cesium iridium fluoride (Cs3IrF6) in C2/m, (010)-oriented surface, film 6.4 angstroms in thickness
functional: HSE06 hybrid DFT
electron affinity χ: 1.15 eV

magnesium mercury sulfide (MgHgS2), film, in (010) orientation,, approximately 9 Å thick, indexed in the ordered unit cell, with Zn on the outermost Hg sites
functional: PBEsol+U
electron affinity χ: 4.17 eV